Crystal & Space group & System & Theory & Result & lab value \\
\hline
Ni$_8$Si$_{16}$H & Imm2 & spin-unpolarized & r²SCAN & theoretical density 4.79 g/cm³; cohesive energy 4.83 eV per atom; density of states at the Fermi energy 0.305 per eV per atom & - \\
B$_3$AsO$_6$ & C2/c & - & PBEsol & theoretical density 2.61 g/cm³; ΔE vs. competing phases 42 meV per atom & - \\
Al$_2$Mg$_2$BaN$_4$ & P4/m & - & r²SCAN & theoretical density 4.26 g/cm³; ΔE vs. competing phases -11 meV per atom; cohesive energy 4.75 eV per atom & - \\
Ga$_3$Ni$_4$Sb & R3 & - & r²SCAN+rVV10 & theoretical density 8.92 g/cm³; ΔE vs. competing phases 121 meV per atom; cohesive energy 4.20 eV per atom; density of states at the Fermi energy 0.41 per eV per atom & - \\
OsSbS & Pbca & - & r²SCAN+rVV10 & theoretical density 10.45 g/cm³; cohesive energy 5.16 eV per atom & OsSbS (arsenopyrite type, P21/c): density 10.35 g/cm³ (298 K, X-ray density) \\
Ir$_3$YbB & Pm$\bar{3}$m & - & r²SCAN & theoretical density 17.30 g/cm³; ΔE vs. competing phases 78 meV per atom; cohesive energy 6.48 eV per atom; density of states at the Fermi energy 1.40 per eV per atom & - \\
Y2PdGe6 & C2/m & - & r²SCAN & theoretical density 6.69 g/cm³; ΔE vs. competing phases -23 meV per atom; cohesive energy 4.57 eV per atom; density of states at the Fermi energy 0.21 per eV per atom & - \\
HfCoP & Pnma & - & r²SCAN+rVV10 & theoretical density 11.18 g/cm³; ΔE vs. competing phases -98 meV per atom; cohesive energy 6.20 eV per atom; density of states at the Fermi energy 0.10 per eV per atom & - \\